Computed values

gallium zinc oxide (amorphous, 1 Ga per 5 Zn), O atom (bonded to 1 Ga and 3 Zn; 3.66 Å from the defect) at interstitial H (charge -1; as a hydroxyl; nearest metals Zn at 2.5 Å, Zn at 2.5 Å, Zn at 2.8 Å, Zn at 2.9 Å and Ga at 3.0 Å)
functional: r²SCAN
remark: not checked against measurements; a learned potential made the glass; metals trap two of the electrons, and in HSE06 such forms are almost never as stable as charge +1; includes a lasting rearrangement of the glass; without the cell's charged background, about 0.2 eV higher per unit of positive charge; with the core hole its sign may differ
initial-state O 1s core-level binding energy shift relative to the O average in the defect-free film: 0.58 eV
O 1s binding energy shift without final-state effects, relative to the same atom in the absence of the defect: 0.10 eV

atomic Cl adsorbed on Ru/Si-terminated CsCl-type RuSi(110) precovered with 14.4 Si per nm², slab cell with a surface area of 0.97 nm²
functional: rev-vdW-DF2
remark: the surface itself rearranges
q$_{Bader}$(ads): -0.74 e
change in work function due to adsorption: 0.49 eV
upper end of the adsorbate's harmonic vibrational spectrum: 316 cm-1

unsaturated bond on a Si atom bonded to three O atoms, close to the interface of SiO$_2$ on Si$_{0.75}$Ge$_{0.25}$(001) strained to match Si, 3.6 Å into the amorphous SiO2 from interface 2, total charge 0, reaction: Si-H + NH3 → Si-NH2 + H2
functional: r²SCAN
remark: one path at one site in one model; the reactants have a lower arrangement; the products have a lower arrangement; not checked against measurements
energy change of the reaction (products minus reactants): -0.29 eV

ordered GeSe$_{0.25}$S$_{0.75}$ in P-1, Ru$_\text{Ge}$, alloy with ordered site occupancy, 2i crystallographic site with 3 adjacent sulfur atoms, 2.44 Å away on average
functional: r2SCAN+rVV10
remark: the spin is unsure
number of unpaired spins in charge state 0: 0.0
number of unpaired spins in charge state -1: 1
μ_Ru in the PAW sphere at defect charge state q = -1: 0.42 μB

free-standing (100) slab of tetragonal (P42/nmc) Hf$_{0.5}$Zr$_{0.5}$O$_2$ with 8 cation layers, indices defined for lattice constants 3.6, 3.6, 5.2 Å, hafnium and zirconium occupying alternate planes, double-sided adsorption with 1 HCl per side in a 37 Å² cell
functional: r2SCAN+rVV10
remark: not checked against measurements; the bare film is only metastable
energy of adsorption on the initially bare film, per HCl (negative when energetically favoured): -2.792 eV

hydroxylated (0001) surface of wurtzite ZnO with 5.6 bridging OH groups per nm², band of the O-H stretch of OH bonded to three Zn (3 modes per cell) at the reacting site before the step O-H* + HfCl4 → O-HfCl3* + HCl, 1.1 nm² per periodic cell
functional: r2SCAN+rVV10
remark: such values missed their lab check in r2SCAN+rVV10; the slab has an unscreened polarization field
harmonic band position averaged over modes with intensities as weights: 3798 cm-1
anharmonic wavenumber ν̃_anh (Morse approximation): 3607 cm-1
harmonic frequency of the deuterated isotopologue (D replacing H): 2765 cm-1

c-indium(III) oxide, Hf$_\text{In}$–Vac$_\text{In}$ pair, charge -1, spin 1/2, on the In site with 6 O at a mean 2.18 Å and the In site with 6 O at a mean 2.19 Å, about C1 symmetry, nucleus: In with 6 O at 2.06 to 2.30 Å, 2.3 Å from the atom with the most spin
functional: r2SCAN on HSE06 geometries
remark: this charge is never the stable one
C$_Q$(¹¹⁵In): 109 MHz
Voronoi spin population of the atom: -0.006 electrons

reaction Co(tmeda)Cl2* → Co(tmeda)Cl* + Cl* on Si-terminated CoSi2(111) precovered with 6.1 I per nm², 1.49 nm² cell, tmeda: tetramethylethylenediamine
functional: harmonic transition-state theory on RPBE//rev-vdW-DF2
remark: an adsorbed state may be short-lived; the layer rearranges into a higher form than its reference, and a lower one may exist; the search may have missed a lower arrangement of the layer; no saddle, and the path may rise further; may be too fast, as any rise to the separated fragments isn't counted; the reactant is unbound in this method, so this means little
log10 k$_{fwd}$ (s⁻¹) at 200 °C: -10.8
log10 k$_{fwd}$ (s⁻¹) at 300 °C: -6.8
log10 k$_{fwd}$ (s⁻¹) at 400 °C: -4.0